the Σ9 (221)[1-10] symmetric tilt grain boundary in rock-salt MgO / PBEsol (remark: from thin grains and few k-points, so it can be tenths of an eV off) / highest occupied level minus bulk valence band maximum 0.71 eV / lowest unoccupied level minus the bulk CBM -1.11 eV
gas-phase DEA reaction TiH2F2 + e⁻ → TiHF2⁻ + H / CCSD(T)//ωB97X-D3(BJ) (remark: not checked against measurements) / thermochemical threshold at 0 K 1.37 eV
Langmuir–Hinshelwood step MoF5* + Si(CH3)3* → MoF4* + SiF(CH3)3* on Mo(110) / RPBE//rev-vdW-DF2 (remark: this method puts whole depositions too far uphill) / reaction energy relative to isolated adsorbed species, without coadsorbate interactions -0.50 eV
cubic NiAl (Pm-3m), nickel on the aluminum site / RPBE + dilute-defect thermodynamics (remark: not checked against measurements) / apparent defect formation energy at 300 °C, stoichiometric composition 0.61 eV / effective defect formation energy E_f,eff from the local Arrhenius slope of concentration at 300 °C, off-stoichiometric with 0.2 at.% excess Al 1.84 eV / effective defect formation energy E_f,eff from the local Arrhenius slope of concentration at 300 °C, off-stoichiometric with 0.2 at.% excess Ni 0.00 eV
clean (100) surface of TiN, bis(tert-butylimido)bis(dimethylamido)molybdenum adsorbed on a full inhibitor layer of acetylacetone (enol) (bound by Hacac → C5H7O2* + ½ H2; 3.4 per nm²), less one molecule per cell,, 1.78 nm² supercell / optB88-vdW//r2SCAN+rVV10 (remark: not checked against measurements) / molecular E_ads, negative for exothermic adsorption -1.00 eV
the gas-phase ion-pair formation e⁻ + GaMe3(NCMe) → GaMe3⁻ + MeCN⁺ + e⁻, NCMe: acetonitrile / r2SCAN-D4//ωB97X-D3(BJ) (remark: not checked against measurements) / thermochemical threshold at 0 K 12.18 eV
cleavage of the SnH–vinyl bond upon electron attachment to the isolated molecule to give SnH and the C2H3⁻ anion / B2GP-PLYP-D3(BJ)//ωB97X-D3(BJ) (remark: not checked against measurements) / thermochemical threshold at 0 K 2.17 eV
Ir adatom on free-standing 1H-phase MoS2 monolayer under 6% biaxial tension with a top-face and a bottom-face S vacancy placed as close as possible / r2SCAN+rVV10 (remark: this method missed its lab check) / E_sheet + E_free atom − E_sheet+atom at the most stable site 8.30 eV / energy at the penetration transition state, referenced to the free atom -7.95 eV / energy at the most stable site relative to bulk Ir -0.72 eV / E_TS for penetration vs. bulk Ir -0.37 eV
bare Cu(111), Si atom (in Br3Si; bonded to 3 Br, and to 3 Cu of the surface) of reacted SiBr4 (split into Br3Si (on Cu) and Br (on Cu)), coverage 1.14 per nm² / r2SCAN ΔSCF on r2SCAN+rVV10 geometries (remark: not checked against measurements; other products may be lower) / ΔBE(Si 2p3/2) vs. Si bonded to 4 Br in gas-phase SiBr4, after adding the work function Φ of the adsorbate-free surface -3.47 eV / initial-state Si 2p3/2 binding energy shift (vs. Si bound to 4 Br in gaseous SiBr4, work function of the adsorbate-free surface added) -0.80 eV / core-hole screening part of ΔE_B(Si 2p3/2) relative to Si coordinated by 4 Br in SiBr4(g), with the adsorbate-free work function Φ added -2.67 eV
wurtzite ZnO (P63mc), gold atom occupying a zinc lattice site, charge +2, spin 1/2, about Cs symmetry, nucleus: O with 3 Zn at 1.95 to 2.06 Å and 1 Au at 2.01 Å, 3.48 Å from the atom with the most spin, mean of 2 alike / HSE06 / oxygen-17 hyperfine interaction tensor eigenvalue closest to zero 4.23 MHz / ¹⁷O HFC principal value A_ii (second largest in magnitude) 6.48 MHz / ¹⁷O HFC principal value A_ii (greatest in magnitude) -22.8 MHz / core-polarization contribution to the ¹⁷O isotropic hyperfine coupling constant 6.87 MHz
S at the Σ5 (310)[001] symmetric tilt grain boundary in fcc Ir, most stable site, one solute atom per 0.94 nm² / r2SCAN / d_min(S-Ir) at the S solute 2.26 angstrom / atoms-in-molecules (AIM) charge of the S solute atom -0.29 e / Voronoi volume of the S solute 12.9 Å³
bare Ru(0001) versus amorphous SiO2 with 4.1 OH per nm², initial uptake of MoCl5 after the inhibitor 3-hexyne (100 Pa; a full layer wherever it stays), precursor at 10 Pa / transition-state theory on r2SCAN+rVV10 (no better than guessing on published processes) (remark: this method missed its lab check on sticking probabilities; first steps on ideal surfaces, not a film's selectivity; one patch of a glass that a learned potential made; the limits are for a further step that takes 1 s or no time; the slab has a lower form; this approach missed its lab check on selectivity; uptake on Ru(0001) is rough; uptake on SiO2 may be too low) / lower bound on log10 of the ratio of uptake rates, Ru(0001) to SiO2, at 400 °C -2.7 / lower bound on log10 of the ratio of uptake rates, Ru(0001) to SiO2, at 550 °C -4.7 / upper bound for the uptake rate on Ru(0001) relative to that on SiO2, as log10, at 400 °C 1.8 / upper bound for the uptake rate on Ru(0001) relative to that on SiO2, as log10, at 550 °C 2.1
*WO2F → *WO2 + *F over W(110) / optB88-vdW//rev-vdW-DF2 (remark: the same calculation in rev-vdW-DF2 missed its lab check) / energy barrier for the surface reaction from the adsorbed initial state 1.19 eV
hydroxylated monoclinic HfO2(-111), with 2.3 terminal OH and 2.3 bridging OH per nm², F atom (bonded to Mo, and to Hf of the surface; one of 3 alike) of intact adsorbed MoF6, coverage 0.76 per nm² / r2SCAN on r2SCAN+rVV10 geometries (remark: partly dissociated, with a bond stretched by over 18%) / ground-state partial charge on F from Bader analysis -0.68 e / F Bader charge (core-hole state, incl. hole charge) 0.00 e / increase in the adsorbate's Bader electron population with the core hole (an overestimate of the charge transfer) 0.29 / initial-state ΔBE(F 1s) range across like atoms (max − min) 0.33 eV
amorphous Ta2O5 with 4.7 OH per nm², carrying the product of O-H* + Ru(dmbd)(CO)3 → O-Ru(CO)3(dmbd·H)*, reaction Ru(CO)3(dmbd·H)* + H2 → RuH(CO)3* + dmbd·H2, 1.27 nm² supercell / rev-vdW-DF2//r2SCAN+rVV10 (remark: not checked against measurements; a higher saddle may lie on the way; one patch of a glass that a learned potential made; the precursor's own reaction is doubtful; the slab has a lower form) / E_TS − E_IS, with the adsorbed state as initial state (IS) 0.85 eV / transition-state level, with the zero of energy at the separated reactants 0.74 eV
rhodium (100) surface, bare before adsorption, with 3.5 × 10¹⁴ O atoms/cm² adsorbed, removal of one surface atom as RhO2(g), 1.15 nm² surface cell / RPBE//r2SCAN+rVV10 (remark: not checked against measurements; an upper bound) / removal energy of the most easily removed site found, with surface species providing any ligands 5.01 eV
SiCl-covered Co/Si-terminated CoSi2(110), surface cell area 1.21 nm² / r2SCAN+rVV10//rev-vdW-DF2 (remark: not checked against measurements; the surface itself rearranges; at best metastable in rev-vdW-DF2; a forced packing, past saturation) / integral formation energy per adsorbate at 10.7 nm⁻² coverage, vs. SiH4(g), HCl(g) and H2(g) -1.13 eV
H-passivated Si(110) with a single H bonded to every outermost Si atom, reaction PH3 → PH2* + H* (opening one of the surface's Si-Si bonds), 1.25 nm² supercell / rev-vdW-DF2//r2SCAN+rVV10 (remark: not checked against measurements) / E(adsorbed products) − E(separated reactants) 0.23 eV
the aqueous oxidation of the Si-Si bond of SiH2F-SiH3 (a cluster model of silicon) by HO2⁻, 3 further explicit waters, etchant at 1 mol/L, multistep oxidation / ωB97M-V/SMD//B3LYP-D4 (remark: this method missed its lab check; no saddle was found, so a constrained structure stands in for it) / E_el(TS1, Si-O formation) − E_el(separated reactants) -30.5 kJ mol⁻¹
HF on the α-cristobalite SiO2(101) facet with 4.9 Cl atoms per nm², molecular adsorption, coverage 0.61 nm⁻² / rev-vdW-DF2//r2SCAN+rVV10 (remark: not checked against measurements) / E_ad (negative values indicate attraction to the surface) -0.20 eV
gaseous TiH3(SH), name: trihydrido(sulfanyl)titanium / ωB97X-D3(BJ) / E_ZPE 0.713 eV / smallest harmonic wavenumber 118 1/cm / harmonic wavenumber of the highest-frequency mode 2667 1/cm
initially clean AlN(10-10) with 9.7 adsorbed HF molecules per nm², 0.93 nm² surface cell / r2SCAN+rVV10 (remark: a rebuilt layer, which a real surface needn't reach; from a provisional projection) / ICOHP(H-N), mean for added H bonded to 1 N -8.80 eV / ⟨ICOBI⟩(H–N), added H, CN_N = 1 0.84
Si0.5Ge0.5(100)-(2×1), with one Cl on each dimer atom, band of the Ge-Cl stretch of Cl bonded to Ge (4 modes per cell), 1.2 nm² cell / r2SCAN+rVV10 (remark: not checked against measurements; this method's intensities are noisy on Si and Ge, and weak ones by twofold or more; one random arrangement of the alloy) / infrared intensity I_⊥ (per cell, field perpendicular to the surface plane) 23 km/mol
the second intermediate in the aqueous oxidation of the Ga-As bond of Ga(OH)2(H2O)-AsH2 (a cluster model of GaAs) by Br2, 3 further explicit waters, etchant at 1 mol/L, multistep oxidation; at this point: with the bond whole and no new group other than water on the metal after the oxidant has split / B3LYP-D4/C-PCM / r(Ga–As_leaving) 2.520 angstrom
free-standing (111) slab of monoclinic (P21/c) Hf0.5Zr0.5O2 with 5 cation layers, Hf/Zr in alternate layers, double-sided adsorption, 1 H2O per side, cell area 49 Å² / r2SCAN+rVV10 (remark: not checked against measurements) / surface stress component parallel to the 7.29 Å lattice vector (positive = tensile) 4.27 N/m / in-plane surface stress normal to the 7.29 Å lattice vector (positive = tensile) 1.34 N/m / absolute value of the shear surface stress τ_xy with x parallel to the 7.29 Å lattice vector 0.80 N/m
zinc-blende AlP (F-43m), Cu on Al's site, charge -2 / PBEsol (partly with r2SCAN force constants) + T-matrix (remark: not checked against measurements; the defect's scattering is probably a little low; a weak resonance can come from the cell's size) / phonon-scattering resonance frequency f_res 2.6 THz
N_O in amorphous In-Ga-Zn-O (In:Ga:Zn = 1:1:4), E_F = CBM, chemical-potential references ½N2, ½O2 / HISS (remark: a learned potential made the glass; not checked against measurements, and a related check on crystals missed) / std. dev. of formation energy over sites, q = +1 0.46 eV / std. dev. of formation energy over sites, q = -1 0.38 eV
cubic AuAl2 (Fm-3m), chlorine atom occupying a gold lattice site / PBEsol + defect scattering theory (remark: not checked against measurements; spin-orbit coupling would change it) / residual resistivity per atomic percent in the dilute limit 15.3 μΩ cm per at.%
F-covered Ag(111) (3.5 F atoms per nm² on the terrace), etch step *AgF + *F → AgF2(g) (the Ag is an adatom, and takes F from the terrace), 1.15 nm² surface cell / RPBE//r2SCAN+rVV10 (remark: not checked against measurements; a lower path may exist) / E_a 0.07 eV / activation energy of the reverse reaction, measured from the adsorbed products 0.28 eV
interstitial O2 in an amorphous In–Ga–Zn oxide with atomic ratio In:Ga:Zn = 3:1:1, site bordering a void, geometry at charge 0: spin-triplet O2, both O atoms without metal bonds / DD-PBE0 (remark: a learned potential made the glass; not checked against measurements, and a related check on crystals missed; one site in one model; includes a lasting rearrangement of the glass) / E_CBM - E(2-/0) 0.74 eV / E_CBM - E(-/0) 0.72 eV / E_CBM - E(2-/-) 0.76 eV
the aqueous cleavage of the Si-H bond of Si(GeH3)3-H (a cluster model of SiGe) by OH⁻, 3 further explicit waters, etchant at 1 mol/L, associative path / PBE0-D3(BJ)/SMD//B3LYP-D4 (remark: this method missed its lab check) / Gibbs free energy of the reactant complex relative to the separated reactants at 25 °C 31.3 kJ mol⁻¹ / ΔG_TS1 relative to the sum of the isolated reactants (Si–O bond making, T = 25 °C) 59.4 kJ mol⁻¹ / Gibbs free energy of the first intermediate (adduct) relative to the separated reactants at 25 °C 33.8 kJ mol⁻¹ / G(TS2) − G(separated reactants) for the Si–H bond-breaking step at 25 °C 78.2 kJ mol⁻¹ / free energy of intermediate 2, with the bond cleaved and a new group on the centre, relative to the isolated reactants at 25 °C 62.0 kJ mol⁻¹ / Gibbs free energy of the product complex relative to the separated reactants at 25 °C -48.7 kJ mol⁻¹
hexagonal CdS (P63mc), growth-type intrinsic stacking fault (I1) on (0001), ε_zz = −3% (z ∥ plane normal), enthalpy at the corresponding fixed σ_zz, repeat distance 49 Å / r2SCAN (remark: not checked against measurements) / calculated decrease in band gap 0.016 eV / valence band maximum relative to that of the perfect crystal 0.006 eV / conduction band minimum relative to that of the pristine bulk -0.010 eV